Simulation summary

Sr3TiSnO7 (I4mm) was studied in HSE06, where its effective mass of electrons equals 0.66 mₑ.

ordered PbGe0.4Sn0.6 (Imm2, no. 44) ((010)-plane biaxial strain: +2%) was studied in r2SCAN, where its atomic volume equals 36.7 Å³ per atom.